Relaxed structures from a DFT study of the reaction CoCp2* → Co(cyclo[CCHCHCHCH])(Cp)* + H* on Co/Si-terminated CoSi(100) precovered with 3.8 I per nm²

They can include metastable forms and reference structures, such as a clean host or a free molecule. Learned potentials proposed many of the starting structures, and made any amorphous part.

A slab (Co64I6Si64), relaxed in rev-vdW-DF2 with the first 64 atoms held:
134
Lattice="12.4992 0 0 0 12.4992 0 0 0 27.5" pbc="T T F"
Co 0 2.219 6
Co 6.25 2.219 6
Co 3.125 5.344 6
Co 9.374 5.344 6
Co 0 8.469 6
Co 6.25 8.469 6
Co 3.125 11.594 6
Co 9.374 11.594 6
Si 0.983 0 6.055
Si 7.232 0 6.055
Si 4.107 3.125 6.055
Si 10.357 3.125 6.055
Si 0.983 6.25 6.055
Si 7.232 6.25 6.055
Si 4.107 9.374 6.055
Si 10.357 9.374 6.055
Si 4.687 0.58 6.874
Si 10.937 0.58 6.874
Co 2.468 1.562 6.929
Co 8.718 1.562 6.929
Si 1.562 3.704 6.874
Si 7.812 3.704 6.874
Co 5.593 4.687 6.929
Co 11.842 4.687 6.929
Si 4.687 6.829 6.874
Si 10.937 6.829 6.874
Co 2.468 7.812 6.929
Co 8.718 7.812 6.929
Si 1.562 9.954 6.874
Si 7.812 9.954 6.874
Co 5.593 10.937 6.929
Co 11.842 10.937 6.929
Co 4.687 2.468 8.21
Co 10.937 2.468 8.21
Co 1.562 5.593 8.21
Co 7.812 5.593 8.21
Co 4.687 8.718 8.21
Co 10.937 8.718 8.21
Co 1.562 11.842 8.21
Co 7.812 11.842 8.21
Si 0.58 1.562 8.264
Si 6.829 1.562 8.264
Si 3.704 4.687 8.264
Si 9.954 4.687 8.264
Si 0.58 7.812 8.264
Si 6.829 7.812 8.264
Si 3.704 10.937 8.264
Si 9.954 10.937 8.264
Co 5.344 0 9.138
Co 11.594 0 9.138
Si 3.125 0.983 9.084
Si 9.374 0.983 9.084
Co 2.219 3.125 9.138
Co 8.469 3.125 9.138
Si 0 4.107 9.084
Si 6.25 4.107 9.084
Co 5.344 6.25 9.138
Co 11.594 6.25 9.138
Si 3.125 7.232 9.084
Si 9.374 7.232 9.084
Co 2.219 9.374 9.138
Co 8.469 9.374 9.138
Si 0 10.357 9.084
Si 6.25 10.357 9.084
Co 0.015 2.221 10.427
Co 6.266 2.213 10.415
Co 3.143 5.345 10.422
Co 9.387 5.343 10.422
Co 0.015 8.463 10.416
Co 6.267 8.468 10.416
Co 3.135 11.592 10.425
Co 9.39 11.597 10.419
Si 4.11 3.115 10.485
Si 10.364 3.121 10.489
Si 0.987 6.244 10.485
Si 7.239 6.244 10.479
Si 4.112 9.366 10.489
Si 10.358 9.368 10.484
Si 0.99 12.495 10.49
Si 7.234 12.492 10.485
Si 4.702 0.556 11.321
Si 10.942 0.564 11.307
Co 2.494 1.54 11.339
Co 8.731 1.551 11.327
Si 1.586 3.687 11.325
Si 7.815 3.681 11.324
Co 5.602 4.654 11.298
Co 11.86 4.653 11.339
Si 4.698 6.808 11.301
Si 10.949 6.805 11.317
Co 2.483 7.79 11.335
Co 8.735 7.785 11.329
Si 1.574 9.937 11.327
Si 7.831 9.93 11.322
Co 5.608 10.902 11.336
Co 11.858 10.908 11.302
Co 4.735 2.495 12.595
Co 10.989 2.487 12.613
Co 1.596 5.617 12.588
Co 7.843 5.601 12.58
Co 4.734 8.719 12.595
Co 10.969 8.739 12.587
Co 1.602 11.881 12.611
Co 7.842 11.853 12.586
Si 0.591 1.538 12.8
Si 6.826 1.511 12.801
Si 9.947 4.639 12.798
Si 3.702 4.659 12.838
Si 0.566 7.77 12.79
Si 6.839 7.777 12.8
Si 3.692 10.886 12.787
Si 9.956 10.901 12.833
Co 5.34 6.171 13.409
Co 11.577 12.428 13.411
Si 3.249 0.929 13.548
Si 9.474 0.912 13.476
Co 2.215 3.039 13.473
Co 8.462 2.999 13.498
Si 0.126 4.059 13.545
Si 6.32 4.062 13.496
Co 11.574 6.16 13.455
Si 3.235 7.157 13.524
Si 9.481 7.162 13.535
Co 2.191 9.278 13.484
Co 8.461 9.285 13.465
Si 0.087 10.315 13.454
Si 6.366 10.29 13.541
Co 5.328 12.401 13.458
I 2.467 2.057 15.88
I 7.575 3.441 15.863
I 11.82 5.191 15.86
I 2.512 8.306 15.882
I 8.686 8.279 15.869
I 5.628 11.478 15.867
